Computed values

compound; symmetry; theory; result
CdAu₂Y; No. 225; r²SCAN; "reflectance (450 nm) 42 %; reflectance (550 nm) 70 %; reflectance (633 nm) 80 %; reflectance (650 nm) 81 %"
Sn₂Ni₂La; No. 11; r²SCAN; "mean Bader basin volume (La) 22.3 Å³; mean Bader basin volume (Ni) 16.6 Å³; mean Bader basin volume (Sn) 23.0 Å³"
KAg2TaSe4; Ama2; r2SCAN+rVV10 shifted to the HSE06 gap; "calculated onset above band gap 0.23 eV; onset of direct absorption at 10 per μm 3.02 eV; direct absorption at 589 nm 0.00 per μm; efficiency of an ideal solar cell 0.5 μm thick by direct absorption 8.9 %"
Eu2Pt3CuSi4; P-4m2; r²SCAN; net magnetic moment 0.00 μB/atom
LiGeSe₂; No. 2; r²SCAN; "gap slope with pressure 4.9 meV/GPa; calculated gap slope with log volume -0.10 eV; calculated least direct gap slope with log volume -0.08 eV; hydrostatic bulk modulus 20.7 GPa"
C4H8Cl2CoO2; C2/c; r2SCAN+rVV10; "gap slope with pressure -29.1 meV/GPa; calculated gap slope with log volume 0.50 eV; calculated least direct gap slope with log volume 0.50 eV; log moment slope with log volume -0.01; hydrostatic bulk modulus 17.2 GPa"
PdCoSr₂O₆; No. 2; r2SCAN+U; "elastic constant (C24) 14.1 GPa; elastic constant (C25) 1.7 GPa; elastic constant (C26) 0.6 GPa; elastic constant (C34) 12.9 GPa; elastic constant (C35) -1.8 GPa; elastic constant (C36) -5.0 GPa"
Np₃CaRb₄O₁₂; No. 229; r2SCAN+U; sizes of spin moments (with spin-orbit coupling, Np) 0.92 μB
Zn₄Cu₅; No. 139; r²SCAN; "colour CIELAB (L*) 83; colour CIELAB (a*) 14; colour CIELAB (b*) 7; colour CIELAB (C*) 16"
ScY₃Ca₄Se₈; No. 166; r²SCAN; "reflectance (450 nm) 10 %; reflectance (550 nm) 6 %; reflectance (633 nm) 18 %; reflectance (650 nm) 24 %"
Li2AlBS4; I-4; r²SCAN; formation energy -1.17 eV/atom
Sn₂Al₃RhY₃; No. 189; r²SCAN; "states at the Fermi level per eV per atom of its element (Y 4d) 0.44; states at the Fermi level per eV per atom of its element (Rh 4d) 0.24; states at the Fermi level per eV per atom of its element (Al 3p) 0.14; states at the Fermi level per eV per atom of its element (Sn 5s) 0.008; states at the Fermi level per eV per atom of its element (Sn 5p) 0.091"